Computed values

We ran DFT (r2SCAN) on a Ga atom (bonded to 5 O; 3.93 Å from the defect) at interstitial H (charge -1; as H on metal; nearest metals In at 1.7 Å, Ga at 2.9 Å, In at 3.0 Å, In at 3.4 Å and In at 3.4 Å) in amorphous In-Ga-Zn oxide (In:Ga:Zn = 3:1:2) (remark: such values missed their lab check; a learned potential made the glass; usually not the lowest form at this charge) and found that its quadrupole coupling C_Q of ⁷¹Ga is -14.9 MHz and its field-gradient asymmetry η is 0.60.
We ran LAK on r²SCAN geometries on a Ga atom (bonded to 4 O; 3.62 Å from the defect) at an O vacancy (charge +2; the missing O was bonded to 1 In and 2 Ga; nearest metals In at 2.2 Å, Ga at 2.7 Å, Ga at 2.8 Å, In at 3.3 Å and Ga at 3.5 Å) in amorphous oxide with a metal composition of In:Ga:Zn = 1:4:1 (remark: such values missed their lab check; a learned potential made the glass) and found that its quadrupole coupling C_Q of ⁷¹Ga is 14.3 MHz.
When a Ga atom (bonded to 4 O; 3.90 Å from the defect) at an O vacancy holding one H (charge -1; as H on metal; the missing O was bonded to 1 In, 1 Ga and 1 Zn; nearest metals Zn at 1.8 Å, In at 2.4 Å, Ga at 2.8 Å, In at 2.9 Å and Zn at 3.0 Å) in low-density a-InGaZnO4 (ρ = 5.53 g/cm³) is calculated with LAK on r²SCAN geometries (remark: such values missed their lab check; a learned potential made the glass; metals trap two of the electrons, and in HSE06 such forms are almost never as stable as charge +1; includes a lasting rearrangement of the glass), the quadrupole coupling C_Q of ⁷¹Ga is -20.0 MHz.
We ran r²SCAN with semicore states on a Ga atom (bonded to 5 O at 1.89 to 2.05 Å) in amorphous oxide with a metal composition of In:Ga:Zn = 1:3:6 (defect-free, melt-quenched sample 1) (remark: such values missed their lab check; a learned potential made the glass) and found that its quadrupole coupling C_Q of ⁷¹Ga is 9.5 MHz.
We ran HSE06 on r²SCAN geometries on a Ga atom (bonded to 4 O; 2.67 Å from the defect) at an O vacancy (charge 0; the missing O was bonded to 2 Ga and 1 Zn; nearest metals Zn at 1.6 Å, Ga at 1.6 Å, Ga at 2.7 Å, Zn at 3.7 Å and Ga at 3.7 Å) in amorphous Ga-Zn oxide (Ga:Zn = 1:1) (remark: such values missed their lab check; a learned potential made the glass) and found that its quadrupole coupling C_Q of ⁷¹Ga is -21.8 MHz.
We ran LAK on r²SCAN geometries on a Ga atom (bonded to 5 O at 1.88 to 2.03 Å) in amorphous indium-gallium oxide (1:1 In:Ga) (defect-free, melt-quenched sample 1) (remark: such values missed their lab check; a learned potential made the glass) and found that its quadrupole coupling C_Q of ⁷¹Ga is -9.7 MHz.
We ran DFT (r2SCAN) on a Ga atom (bonded to 4 O; to 5 O without the defect; 3.86 Å from the defect) at an O vacancy holding one H (charge +1; as H on metal; the missing O was bonded to 3 Ga; nearest metals Ga at 1.7 Å, Ga at 1.9 Å, Ga at 2.1 Å, Ga at 3.3 Å and Ga at 3.4 Å) in amorphous Ga2O3 (a-Ga2O3) (remark: such values missed their lab check; a learned potential made the glass) and found that its quadrupole coupling C_Q of ⁷¹Ga is -27.2 MHz and its field-gradient asymmetry η is 0.46.
We ran HSE06 on r²SCAN geometries on a Ga atom (bonded to 4 O; 3.44 Å from the defect) at interstitial H (charge +1; as a hydroxyl; nearest metals In at 2.4 Å, Ga at 2.6 Å, In at 2.7 Å, In at 2.9 Å and Ga at 3.2 Å) in amorphous indium-gallium oxide (3:1 In:Ga) (remark: such values missed their lab check; a learned potential made the glass) and found that its quadrupole coupling C_Q of ⁷¹Ga is 18.4 MHz.